Computed values

Compound  Symmetry  Functional  Result
BaHfS<sub>3</sub> (barium hafnium sulfide)  R-3c  WC  theoretical minimum direct band gap 1.095 eV
orthorhombic NbAgSe3  Cmcm  GGA-PBEsol  Debye temperature derived from elastic moduli 256.9 K